Calculated properties

Task: estimate the r²SCAN ΔSCF on r²SCAN+rVV10 geometries result for an O atom (in C3H9O4Si; bonded to 2 O) of the adsorbed product of the step O-SiHMe(OEt)* + O3 → O-SiH(OEt)(OOOMe)* (earlier: SiHMe(OEt)2 binds at O-H and loses OEt as EtOH) on α-cristobalite SiO2(101) with 4.9 single silanols per nm² (coverage 0.61 per nm²) (remark: its lab check passed, but had no case like this; the product may have lower forms).
Answer: O 1s BE shift from the substrate line (initial-state part only) 3.04 eV

Q: What does HSE06 hybrid DFT give for 12.5 cat% La-doped polar orthorhombic HfO₂ (Pca21) with charge-compensating vacancies on 3.12% of the oxygen sites and dopants sequentially filling neighboring cation layers perpendicular to the c axis (stress-free Hf₂₈La₄O₆₂ cell, monodomain, 1 = long axis, 3 = polarization direction with fluorite as the nonpolar reference) (remark: not checked against measurements; the polar phase is strongly distorted)?
A: The piezoelectric coefficient d33 is -1.9 pm/V, the piezoelectric coefficient d31 is -0.8 pm/V, the piezoelectric coefficient d32 is -1.1 pm/V, the piezoelectric coefficient d15 is -0.4 pm/V, the piezoelectric coefficient d24 is 5.5 pm/V and the effective piezoelectric coefficient d33,f of a clamped film along c is -2.60 pm/V.

Task: estimate the HSE06 hybrid DFT result for the Si_Hf substitutional defect near the interface of Hf₀.₅Zr₀.₅O₂(100) in its orthorhombic phase on amorphous SiO₂ (4.5 Å from interface 1 on the orthorhombic Hf₀.₅Zr₀.₅O₂ side, site coordinated by 7 O) (remark: one site in one model).
Answer: net spin magnetic moment in charge state -2 0.00 μB, length of the shortest bond formed by the Si atom, with O, charge state -2 1.771 Å and IAO charge of the Si atom, charge state -2 0.81 e

Q: What does B2GP-PLYP-D3(BJ)//ωB97X-D3(BJ) give for the gas-phase dissociation V(NtBu)F3 → V(NtBu)F2 + F (remark: not checked against measurements; the double hybrid and the other functionals disagree; spin-contaminated)?
A: The bond strength (BDE, 0 K) is 6.20 eV.

Q: What does RPBE on r²SCAN+rVV10 geometries give for one Sr atom on free-standing monolayer 1T-HfS2 with two S vacancies, one in each face and as close as they can be (remark: the same calculation in r2SCAN+rVV10 missed its lab check)?
A: The E_sheet + E_free atom − E_sheet+atom at the most stable site is 2.59 eV, the saddle-point energy for permeation relative to the free atom is -0.68 eV, the ΔE_min (ref. adatom on pristine sheet) is 0.31 eV and the transition-state energy for passing through the sheet, relative to an adatom on the pristine sheet is 2.23 eV.

Q: What does G0W0@ωB97X-D3(BJ)//ωB97X-D3(BJ) give for gaseous TiCl2(OMe)2 (name: dichlorodimethoxotitanium) (remark: not checked against measurements)?
A: The binding energy of occupied level 1, counted from the highest, with levels of like energy grouped is 11.0 eV, the binding energy of occupied level 2, counted from the highest, with levels of like energy grouped is 11.2 eV, the binding energy of occupied level 3, counted from the highest, with levels of like energy grouped is 11.9 eV, the binding energy of occupied level 4, counted from the highest, with levels of like energy grouped is 11.9 eV, the binding energy of occupied level 5, counted from the highest, with levels of like energy grouped is 12.3 eV and the binding energy of occupied level 6, counted from the highest, with levels of like energy grouped is 12.5 eV.

Task: estimate the rev-vdW-DF2 result for Al(CH3CH(CH2)CH3)(CH2CHCH2) adsorbed on Al-terminated NiAl(100).
Answer: shortest aluminum-aluminum bond from adsorbate to surface 2.72 Å, shortest interfacial C–Al bond, adsorbate C to surface Al 2.03 Å, longest Al–C bond in the adsorbed species 2.55 Å and max. C-C bond length (adsorbate) 1.55 Å

Q: What does DFT-LDA give for m-ZrO₂ (space group P21/c) with substitutional La at 6.25% of cation sites and Cl at 3.12% of anion sites (no applied stress, one SQS realization with cell contents Zr₃₀La₂O₆₂Cl₂) (remark: not checked against measurements)?
A: The orientationally averaged ε∞ is 5.38.

Task: estimate the r²SCAN+rVV10 result for the reaction N2H4 → NHNH2* + H* (dissociative adsorption) on clean monoclinic WO₃(001) (A = 1.08 nm² per surface cell) (remark: not checked against measurements).
Answer: E_ads of the unreacted molecule (negative = bound) -1.70 eV

Q: What does PBEsol on HSE06 geometries give for Au_{Si} in 3C-SiC (3C polytype, charge +1, spin 1, about C1 symmetry, nucleus: C with 4 Si at 1.88 to 1.89 Å, 5.48 Å from the atom with the most spin, mean of 2 alike) (remark: the ground state is unsure)?
A: The A_iso(¹³C) is 6.43 MHz, the dipolar part of the ¹³C hyperfine interaction, (A∥ − A_iso)/2 is 2.06 MHz and the ∫(ρ↑ − ρ↓) dV over the atom's Voronoi cell is 0.038 electrons.

Q: What does r²SCAN ΔSCF give for a Ti atom (bonded to 1 H at 1.97 Å, 1 C at 2.16 Å, 1 O at 2.29 Å and 3 Al at 2.64 to 3.20 Å; bonded to the added H; in the electrode's outer plane) at interstitial H (0.9 Å outside the electrode's outer plane) in a stack of amorphous HfO2 between Ti3AlC(001) electrodes (remark: atoms' shifts narrowly missed their lab check; one small model of the interface; the stack's own moments are left out)?
A: The Ti 2p core-level shift relative to the same atom in the defect-free structure is 0.15 eV.

Task: estimate the HSE06 hybrid DFT result for N_{O} in anatase TiO₂ (space group I4₁/amd) (total spin moment of 1 μB in the +6 charge state and 0 μB in the +5 charge state, with a metastable structure in the +5 charge state) (remark: it has rearranged away from the named sites; one charge is never the lowest (negative U); an unsure charge correction).
Answer: transition level ε(6+/5+) measured from the VBM 1.74 eV and transition level ε(6+/5+) measured down from the CBM 1.93 eV